Computed values

[r2SCAN+rVV10] Ru (0001), bare, trimethylaluminium adsorbed on a full inhibitor layer of aniline (bound by aniline → C6H6N* + ½ H2; 1.9 per nm²), 1.57 nm² surface unit cell: shortest aluminum–nitrogen distance, from the molecule to an inhibitor = 2.00 Å, height of the precursor Al atom above the topmost heavy atom of the undisturbed layer = 1.6 Å, net QTAIM (Bader) charge of the adsorbed species = 0.01 e